Simulation summary

## ordered Ga₀.₅Al₀.₅N (space group P3m1, no. 156), V(Ga)⁰ defect (site 2 of 2), 32-atom supercell
GGA-PBEsol results
remark: doubtful: the moment doesn't fit the electron count, so bands are partly filled on this k-mesh
calculated widest gap near the Fermi level: 1.466 eV
calculated gap between filled and empty levels: 0.000 eV

## Mg2ZnO3 (space group P-3m1), Au substituting for Zn, 1 in 4
PBE+D3(BJ) results
remark: doubtful
calculated widest gap near the Fermi level: 0.304 eV

## GaBP₂ (space group R3m, no. 160), Cd(Ga) defect, 14.3% Cd substitution
GGA-PBE results
calculated widest gap near the Fermi level: 0.305 eV
calculated gap between filled and empty levels: 0.000 eV

## Cd2SeTe (space group P2), neutral Te-on-Se antisite (site 2 of 2), 24-atom cell
r²SCAN+D3(BJ) results
calculated widest gap near the Fermi level: 1.047 eV
calculated gap between filled and empty levels: 1.047 eV

## SiO2 (space group P213), neutral Si vacancy (site 1 of 2), 24-atom cell
GGA-PBEsol results
calculated widest gap near the Fermi level: 4.730 eV
calculated gap between filled and empty levels: 0.000 eV
experiment: undoped SiO2 (amorphous, fused silica): band gap 9.0 eV (298 K)

## ordered Ge₁.₅Si₁.₅N₄ (space group R3, no. 146), Sb(Ge) defect, 1-in-6 replacement
HSE results
calculated widest gap near the Fermi level: 1.691 eV
calculated gap between filled and empty levels: 1.003 eV
net spin moment of the cell: 0.996 μB
largest spin moment on one atom: 0.211 μB

## half-Heusler ScPtSb (space group F4̄3m, no. 216), Sc(Sb)⁰ defect, 24-atom supercell
HSE results
calculated widest gap near the Fermi level: 0.658 eV
calculated gap between filled and empty levels: 0.000 eV
net spin moment of the cell: 2 μB
largest spin moment on one atom: 0.275 μB

## ordered YSc₀.₅In₀.₅N₂ (space group P2/m, no. 10), Hf(Y) defect (site 1 of 2), 1-in-8 replacement
SCAN results
calculated widest gap near the Fermi level: 1.097 eV
calculated gap between filled and empty levels: 0.000 eV